First-principles data

Formula	Space group	System	Method	Remark	Result
beta-Ga$_2$O$_3$	-	Pd-on-Ga substitution (PdGa), defect with net charge +1 on a six-coordinate (octahedral) Ga site	r²SCAN	-	separation between the palladium atom and each of its 3 nearest oxygen atoms 1.99 angstrom; harmonic palladium–oxygen stretch constant for the 3 closest oxygen atoms 11.3 eV/Å²; Pd–O distance (4th nearest O atom) 1.99 angstrom; spring constant along the line from palladium to the 4th closest oxygen atom 11.0 eV/Å²; Pd–O distance (5th to 6th nearest O atoms) 2.03 angstrom; bond-stretching force constant k between Pd and its 5th through 6th closest O atoms 8.8 eV/Å²
zinc-blende ZnSe	F-43m	Ge on Zn's site, net spin 0 μB at charge +2 and 1 μB at charge +1	HSE	-	ε(+1/+2) − E$_v$ 1.13 eV; E$_c$ − ε(+1/+2) 1.30 eV
wurtzite GaN	P63mc	Be on Ga's site next to a vacancy of N, charge +2, Cs symmetry	RPBE at r2SCAN's lattice	-	interatomic distance d_Be–N from the defect Be, averaged over 3 adjacent N atoms 1.686 angstrom
c-In$_2$O$_3$	-	Hf–Mg complex (HfIn–MgIn), global-minimum configuration found for each charge state	DD-r2SCAN	not checked against measurements	relaxation volume ΔV$_{rel}$ of the 0 charge state -5.5 Å³; biaxial strain coefficient of the defect formation energy ((001) plane, tensile positive), lowest value over all orientations, charge state 0 59 meV/%; upper bound over defect orientations of the formation energy change per unit tensile biaxial strain in the (001) plane, defect charge 0 68 meV/%; strain sensitivity of the defect formation energy under [110] uniaxial tensile stress, signed minimum over orientations (q = 0) 15 meV/%; highest slope of formation energy vs. tensile strain among defect orientations, uniaxial stress along [110], charge 0 29 meV/%
clean Ru(0001) surface	-	O atom (bonded to H and C, and to Ru of the surface) of intact adsorbed tBuOH, coverage = 0.99/nm2	r2SCAN ΔSCF on r2SCAN+rVV10 geometries	its lab check passed, but had no case like this	O 1s BE (vs. E$_F$, one-point calibration to experiment) 532.75 eV
aqueous-phase rupture of the Ge–Si linkage in Ge(SiH$_3$)$_2$(OH)-SiH$_3$, a cluster mimicking SiGe, by OH⁻ in the presence of N(CH$_3$)$_4$⁺	-	associative mechanism, 3 additional explicit waters, preformed etchant complex at 1 mol/L	ωB97M-V/C-PCM//B3LYP-D4	this method missed its lab check; ωB97M-V's barriers for Ge and SiGe are far above those from measured etch rates	free energy of activation ΔG$_{act}$ (25 °C, max. rise from reactants or any prior minimum) 82.1 kJ/mol; lg(k/s⁻¹) per bond from Eyring theory at 25 °C and c(preassociated etchant) = 1 mol/L -1.6
hydroxylated α-cristobalite SiO$_2$(101) with 4.9 single silanols per nm²	-	reaction O-SiMe3* + Ti(OiPr)4 → O-Ti(OiPr)3* + SiMe3(OiPr) (inhibitor's displacement; following O-H* + SiMe3(NMe2) → O-SiMe3* + HNMe2; the grafted Si is bonded to one O of the surface), 1.63 nm² surface cell	r2SCAN+rVV10	not checked against measurements; a higher saddle may lie on the way; a lower path may exist	activation energy from the adsorbed state 2.12 eV; saddle-point energy relative to the separated reactants 0.67 eV; backward barrier from the adsorbed products 1.53 eV; overall barrier height, largest energy difference between any state and a later, higher one, counting desorption 2.12 eV
clean (111) surface of silicon in its 2×2 adatom reconstruction	-	reaction P(SiH3)3(g) → P(SiH3)2* + SiH3* (dissociative adsorption; P(SiH3)2 goes to the Si adatom and SiH3 to the Si rest atom) at an adatom and the nearest rest atom (bare Si and bare Si), 1.54 nm² surface cell	r2SCAN+rVV10	-	R(P-Si) in the transition-state geometry, new bond 2.34 angstrom; TS distance between the two Si atoms that become bonded 3.28 angstrom; transition-state interatomic distance of the P–Si bond broken in the reaction 2.32 angstrom; minimum possible magnitude of the imaginary frequency at the saddle point 82 cm^-1
amorphous In-Ga-Zn-O (In:Ga:Zn = 2:1:1)	-	O atom (bonded to 2 In and 2 Zn; 3.74 Å from the defect) at an O vacancy holding one H (charge +1; as H on metal; the missing O was bonded to 3 In; nearest metals In at 1.9 Å, In at 2.1 Å, In at 2.3 Å, In at 3.1 Å and Ga at 3.3 Å)	r²SCAN	not checked against measurements; a learned potential made the glass; without the cell's charged background, about 0.2 eV higher per unit of positive charge; with the core hole its sign may differ	O 1s binding energy shift in the initial-state approximation, relative to the O mean in the pristine film 0.53 eV; initial-state contribution to the O 1s binding energy shift, referenced to the same atom with no defect present -0.02 eV
interfacial N dangling bond backed by three Ga, with F added, in Si$_3$N$_4$ on the polar faces of Al$_{0.25}$Ga$_{0.75}$N	-	distance from interface 2 1.0 Å, within Al$_{0.25}$Ga$_{0.75}$N, (000$\bar{1}$) N-face in contact with Si$_3$N$_4$	HISS	one site in one model; a lower structure may be missing; the passivant doesn't stay bonded at the defect; the defect moves or rebonds away from this site; a nearby site is lower; a lower state of another sort isn't counted; its depth differs with its charge; the same calculation in HSE06 missed its lab check	thermodynamic charge transition level ε(0/-1) referenced to the Al$_{0.25}$Ga$_{0.75}$N valence band maximum 1.55 eV
GaEt3 adsorbed on Ge(100)-(2×1), with one Cl on each dimer atom	-	undissociated, 0.78 molecules/nm²	r2SCAN+rVV10	at best metastable, as a reacted form is lower in r2SCAN+rVV10	substrate deformation energy E$_{def}$,sub 0.02 eV; adsorbate deformation energy 0.03 eV; interaction energy of the deformed adsorbate and surface -0.58 eV; nonlocal correlation contribution to the adsorption energy (dispersion) -0.38 eV
parallel bilayer of CdI2-type ZnCl2 on GaS sliding from AbbA BcA to AbbA CaB stacking	-	stacking sequence read from the bottom up, capital letters denote anions, lattice-matched by strain	r2SCAN+rVV10	not checked against measurements; rough, as the fitted sliding curve is poor; the shear stress is rough	peak interlayer shear stress (out of AbbA BcA stacking) 251 MPa
reaction AlCpCl* → Al(Cp)* + Cl* on Al-terminated NiAl(100)	-	-	harmonic transition-state theory on r2SCAN+rVV10//rev-vdW-DF2	the same calculation in rev-vdW-DF2 missed its lab check on barriers; an adsorbate's ring lies on the surface, and has nearly left its metal	200 °C forward rate constant, log10(k/s⁻¹) 8.5; 300 °C forward rate constant, log10(k/s⁻¹) 9.3; 400 °C forward rate constant, log10(k/s⁻¹) 9.8; log₁₀(k_−1/s⁻¹), reverse step, per site with θ = 1 for each reacting adsorbate, T = 300 °C 8.0
clean Mo(110) surface	-	band of the C-H stretch of CH3 bonded to three Mo (the 3rd highest in wavenumber of 3 such; one mode per cell) at the reacting site after the step InMe3 → InMe2* + Me*, cell area 1.1 nm²	r2SCAN+rVV10	such values missed their lab check in r2SCAN+rVV10; the product may have lower forms	harmonic normal-mode frequency 2650 cm^-1; Morse-corrected vibrational frequency 2508 cm^-1; harmonic wavenumber with deuterium substituted for hydrogen 1922 cm^-1
amorphous In-Ga-Zn-O (In:Ga:Zn = 5:1:6)	-	O atom (bonded to 2 In and 1 Ga at 1.81 to 2.13 Å), defect-free quenched configuration #6	r²SCAN	such values missed their lab check; a learned potential made the glass	¹⁷O quadrupolar coupling constant C_Q 4.66 MHz; EFG asymmetry parameter η 0.46
monoclinic HfO$_2$	P2$_1$/c, No. 14	Si–Si complex (SiHf–SiHf), total magnetic moment 1 μB for q = -1 and 0 μB for q = -2	HISS	one charge is never the lowest (negative U)	configuration coordinate displacement ΔQ for the -1/-2 transition 2.24 amu^½ Å; largest single-atom relaxation between charge states -1 and -2 0.19 angstrom
alpha-Al$_2$O$_3$	-	Sc-on-Al substitution (ScAl), q = -1, 1 unpaired spin	GGA-PBEsol	sensitive to a small gap between the defect's levels	harmonic scandium–oxygen stretch constant for the 3 closest oxygen atoms 8.6 eV/Å²; bond-stretching force constant k between Sc and its 4th through 6th closest O atoms 4.7 eV/Å²
zinc-blende InP	-	Au-on-In substitution (AuIn), global-minimum configuration found for each charge state	DD-r2SCAN	-	trace of the relaxation volume tensor for q = -1, E$_F$ at the VBM -8.3 Å³; charge-state -1 relaxation volume, Fermi level pinned to the conduction band edge -22.4 Å³; lower bound over defect orientations of the formation energy change per unit tensile biaxial strain in the (001) plane, charge -1, Fermi level at VBM -36 meV/%; largest (most positive) strain derivative of the formation energy among defect orientations, (001) biaxial tension, charge state -1, Fermi level at the valence band maximum 69 meV/%; lowest slope of formation energy vs. tensile strain among defect orientations, uniaxial stress along [110], charge -1, Fermi level at the valence band maximum -18 meV/%; max. dE_f/dε over orientations (uniaxial stress ∥ [110], tensile ε > 0, q = -1, E$_F$ = E$_{VBM}$) 34 meV/%
WC	P$\bar{6}$m2, No. 187	randomly distributed Mo_W substitutional defects, c = 11.8/100 per lattice site, or 24% relative to W sites only	GGA-PBEsol	-	DOS at E$_F$ 0.17 states/(eV atom)
the reaction Al(CH3)2Cl* + Ti(CH3)Cl3* → Al(CH3)2Cl2* + Ti(CH3)Cl2* on Al-terminated Al3Ti(110)	-	-	harmonic transition-state theory on r2SCAN+rVV10//rev-vdW-DF2	the same calculation in rev-vdW-DF2 missed its lab check on barriers; an adsorbate has partly split; may include the slab's own magnetism; further bonds break past the saddle	log₁₀(k$_1$/s⁻¹), forward step, per site with θ = 1 for each adsorbed reactant, T = 200 °C 5.2; log₁₀(k$_1$/s⁻¹), forward step, per site with θ = 1 for each adsorbed reactant, T = 300 °C 6.4; log₁₀(k$_1$/s⁻¹), forward step, per site with θ = 1 for each adsorbed reactant, T = 400 °C 7.3
C$_2$H$_2$ adsorbed on Al-terminated D023-ZrAl$_3$(110)	-	-	rev-vdW-DF2	-	ΔZPE_ads 0.08 eV; q$_{Bader}$(ads) -2.15 e; adsorption-induced work function shift Δφ for a surface area of 1.47 nm² per adsorbate -0.15 eV; harmonic ν$_{max}$ of the adsorbate 2969 cm^-1
Rh_6 cluster on the clean m-ZrO$_2$($\bar{1}$11) surface	-	minimum-energy configuration found, non-reacted with the surface	HSE06+D3(BJ)//r2SCAN+rVV10	the same calculation in r2SCAN+rVV10 missed its lab check; rests on an intact structure that is metastable against reacting with the surface	cluster binding energy per atom vs. separated adatoms on the surface (positive = bound) 0.99 eV
Nb(110) clean surface	-	reaction NH3 → NH2* + H* (dissociative adsorption), 1.23 nm² surface cell	r2SCAN+rVV10	this method missed its lab check on barriers	activation energy from the adsorbed state 0.56 eV; saddle-point energy relative to the separated reactants -0.54 eV; reverse barrier height E$_b$,rev 2.04 eV
Si$_3$H$_8$* → SiH$_3$SiHSiH$_3$* + H* on the Si-terminated tetragonal MoSi$_2$(112) surface with 1.8 C$_6$H$_6$/nm² preadsorbed	-	surface cell area 1.65 nm²	RPBE//rev-vdW-DF2	not checked against measurements; an adsorbed state may be short-lived	reaction energy at infinite separation of the adsorbed species -0.58 eV